Calculated properties

PBEsol against the same mixture run on Bi2 Ge1 Te4 (space group R-3m), compare: mixture finished: formation energy with respect to competing phases (PBEsol) = -16 meV/atom
PBEsol against the same mixture run on Be1 Ca1 O2 (space group I-42d), compare: mixture finished: formation energy with respect to competing phases (PBEsol) = 174 meV/atom